Formula, Case, Functional, Remark, Co 2p3/2 BE shift from the substrate signal [eV]
clean (0001) surface of cobalt, "surface Co atom (bonded to 9 Co, and to Br of the adsorbate; level with the adsorbate-free surface's top heavy atom; one of 6 alike) beside intact adsorbed HfBr4, coverage 1.19 per nm²", RPBE ΔSCF on r2SCAN+rVV10 geometries, "its lab check passed, but had no case like this; about the mean of a spin-split line", -0.21